Calculated properties

Compound & Symmetry & Case & Method & Median phonon MFP for thermal transport [nm] & Thermal-conductivity-weighted median phonon group velocity [km/s] & κ-weighted median phonon relaxation time [ps] \\
\hline
LiMoRuGa & F-43m & temp. 600 K & r2SCAN meta-GGA & 26 & 2.9 & 7.9 \\
CaAs2O6 & P63/mcm & temp. 300 K & r2SCAN meta-GGA & 54 & 4.0 & 14 \\
Sm2OSeF2 & P63/m & temp. 300 K & r2SCAN meta-GGA & 27 & 2.2 & 12 \\
sanguite (KCuCl3) & P21/c & temp. 300 K & r²SCAN+rVV10 & 7.1 & 1.7 & 4.1 \\
Cu2InGaSe4 & I-42m & at 300 K & r2SCAN meta-GGA & 210 & 2.3 & 87 \\
MnInAlSe4 & I-4 & at 600 K & r²SCAN+rVV10 & 40 & 2.0 & 17 \\
Eu2TiO5 & Pnma & at 300 K & r2SCAN meta-GGA & 62 & 3.0 & 19 \\
K3Bi3HfSe8 & R-3m & temp. 300 K & r²SCAN+rVV10 & 13 & 1.6 & 8.2 \\
KTe3O6F & R-3 & temp. 300 K & r2SCAN meta-GGA & 5.3 & 1.5 & 3.4 \\
gallogermanate bromide sodalite (Na4Ga3Ge3O12Br) & - & temp. 300 K & r2SCAN meta-GGA & 58 & 2.4 & 22 \\
InNbTeO5(TeO3) & Pca21 & temp. 300 K & r2SCAN meta-GGA & 4.3 & 1.7 & 2.8 \\
AlBS3 & Cmc21 & temp. 300 K & r²SCAN+rVV10 & 80 & 4.2 & 16 \\
TlBiS2 & R-3m & temp. 300 K & r²SCAN+rVV10 & 4.1 & 1.6 & 4.2 \\
β-CuB4O7 & - & temp. 300 K & r2SCAN meta-GGA & 130 & 5.3 & 23 \\
Zn2CoO4 & P4122 & temp. 600 K & r²SCAN+U & 68 & 3.4 & 15 \\
RbTmS2 & R-3m & temp. 300 K & r²SCAN+rVV10 & 29 & 2.0 & 14 \\
rock-salt SrS & Fm-3m & at 300 K & r²SCAN+rVV10 & 60 & 2.7 & 22 \\
NaBa3BiO6 & R-3c & temp. 300 K & r2SCAN meta-GGA & 35 & 2.3 & 13 \\
Ba2SnS3F2 & Pnma & at 300 K & r2SCAN meta-GGA & 42 & 2.1 & 16 \\
Mn2PdO6 & C2/m & at 300 K & r²SCAN+U+rVV10 & 110 & 4.6 & 24 \\
Zr2RuPtBi2 & I-42d & temp. 300 K & r2SCAN meta-GGA & 81 & 2.1 & 35 \\
CrRh3 & Pm-3m & temp. 600 K & r2SCAN meta-GGA & 11 & 2.4 & 5.4 \\
MgSeO4 & Cmcm & at 300 K & r2SCAN meta-GGA & 23 & 3.1 & 7.7 \\
SrCa5S6 & C2/m & temp. 300 K & r2SCAN meta-GGA & 41 & 3.3 & 12 \\